orthorhombic Hf0.5Zr0.5O2(100) on amorphous SiO2, Zr atom (bonded to 6 O at 2.07 to 2.59 Å; 2.0 Å from the defect's centre; 6.1 Å into the orthorhombic Hf0.5Zr0.5O2 from the interface) at an O vacancy (charge -2; 4.5 Å into the orthorhombic Hf0.5Zr0.5O2 from the interface) in a stack / PBEsol ΔSCF on HSE06 geometries (remark: atoms' shifts narrowly missed their lab check; one small model of the interface; the alloy is an ordered stand-in) / Zr 3d binding energy shift with respect to the same atom without the defect -1.99 eV / initial-state component of the Zr 3d CLS vs. the same atom in the defect-free cell -1.08 eV / Zr 3d ΔBE, final-state part (with defect minus without, same atom) -0.91 eV
amorphous Al2O3 with an amorphous ZrO2 overlayer, Zr atom (bonded to 5 O at 2.01 to 2.19 Å and 1 Al at 3.15 Å; 2.1 Å from the defect's centre; 1.0 Å into the amorphous ZrO2 from the interface) at an O vacancy (charge 0; 0.1 Å into the amorphous Al2O3 from the interface) in a stack / PBEsol ΔSCF on HSE06 geometries (remark: atoms' shifts narrowly missed their lab check; one small model of the interface) / Zr 3d binding energy shift with respect to the same atom without the defect -0.51 eV / initial-state component of the Zr 3d CLS vs. the same atom in the defect-free cell -0.10 eV / Zr 3d ΔBE, final-state part (with defect minus without, same atom) -0.41 eV
monoclinic ZrO2, Ca–vacancy complex (Ca_Zr–V_O), charge -2, on the O site with 3 Zr at 2.05 to 2.16 Å, atom: Zr with 6 O at 2.05 to 2.33 Å, 2.0 Å from the defect / PBEsol ΔSCF on r2SCAN geometries (remark: such values missed their lab check, which had only other elements) / Zr 3d core-level shift relative to the perfect crystal -1.40 eV